Calculated properties

* Nb2Mo3 in C2/m, +2% uniaxial strain along [100]: r²SCAN lattice constant a 13.46 Å, lattice constant b 4.485 Å, lattice constant c 2.772 Å, density 9.509 g/cm³, mean distance to the nearest neighbour 2.750 Å, shortest distance from Mo to its first shell of neighbours 2.730 Å
* orthorhombic Hf2ZrSiO8 in Pmm2, no. 25: WC volume 10.5 Å³ per atom